CdSe (Fm-3m), Au substituting for Cd, 1 in 16
functional: PBEsol
ΔE_sub: 1.04 eV

hexagonal CaHfCu4Al2 (P-6m2), point defect Ti_Hf, 1 in every 4 substituted
functional: HSE06
ΔE_sub: 0.32 eV

delafossite YCuO2 (R-3m), point defect La_Y, 1 in every 7 substituted
functional: r²SCAN+D3(BJ)
ΔE_sub: 0.64 eV

cubic Pd3In (Pm-3m), point defect Pb_Pd, 1 in every 24 substituted
functional: r²SCAN+SOC
remark: doubtful: it includes the strain energy of another functional's geometry
ΔE_sub: -0.18 eV